crystal  system  functional  remark  result
free-standing (011) slab of monoclinic (P21/c) HfO2 with 8 cation layers  exchange of one O for 2 F on both faces, 3 per face per 37 Å² cell  r²SCAN+rVV10  not checked against measurements  ⟨q_Bader⟩ of cations in cation layer 1 (surface layer = 1, average of both faces) 2.72 e; ⟨q_Bader⟩ of cations in cation layer 2 (surface layer = 1, average of both faces) 2.68 e; ⟨q_Bader⟩ of cations in cation layer 3 (surface layer = 1, average of both faces) 2.65 e; ⟨q_Bader⟩ of cations in cation layer 4 (surface layer = 1, average of both faces) 2.65 e
free-standing (-111) slab of monoclinic (P21/c) ZrO2 with 5 cation layers  unpassivated  r²SCAN+rVV10  not checked against measurements  ⟨q_Bader⟩ of cations in cation layer 1 (surface layer = 1, average of both faces) 2.64 e; ⟨q_Bader⟩ of cations in cation layer 2 (surface layer = 1, average of both faces) 2.68 e; ⟨q_Bader⟩ of cations in cation layer 3 (surface layer = 1, average of both faces) 2.67 e
freestanding (100)-oriented tetragonal Hf0.5Zr0.5O2 (P42/nmc) thin film with a thickness of 8 cation layers  indices based on a 3.6 × 3.6 × 5.2 Å unit cell, layered Hf/Zr ordering, bare surfaces  r²SCAN+rVV10  not checked against measurements; the film left that phase as it relaxed, and what it became depends on the search  ⟨q_Bader⟩ of cations in cation layer 1 (surface layer = 1, average of both faces) 2.61 e; ⟨q_Bader⟩ of cations in cation layer 2 (surface layer = 1, average of both faces) 2.64 e; ⟨q_Bader⟩ of cations in cation layer 3 (surface layer = 1, average of both faces) 2.65 e; ⟨q_Bader⟩ of cations in cation layer 4 (surface layer = 1, average of both faces) 2.66 e